Computed values

At the DFT-HSE06 level, a vanadium-on-Ti substitution in anatase titanium dioxide (space group I41/amd, tetragonal) (charge -1, spin 1, about C2v symmetry, nucleus: Ti with 6 O at 1.93 to 2.01 Å, 3.0 Å from the atom with the most spin, mean of 2 alike) (remark: hardly checked against measurements for such a metal) shows a ⁴⁷Ti principal hyperfine coupling constant (smallest in magnitude) of -1.74 MHz, a ⁴⁷Ti principal hyperfine coupling constant (intermediate in magnitude) of -2.04 MHz, a principal value of A(⁴⁷Ti) with the largest magnitude of -2.35 MHz and a core spin-polarisation contribution to the ⁴⁷Ti Fermi contact term of 0.19 MHz.